compound & symmetry & method & remark & energy of mixing from TaNiGa and NbNiGa in the F-43m structure [meV/atom] \\
\hline
cubic Ta$_{3}$NbNi$_{4}$Ga$_{4}$ & P-43m & rSCAN & doubtful: it includes the strain energy of another functional's geometry & -0.199 \\
tetragonal TaNbNi$_{2}$Ga$_{2}$ & P-4m2 & PBE0-1/3 & doubtful: it includes the strain energy of another functional's geometry & -0.333 \\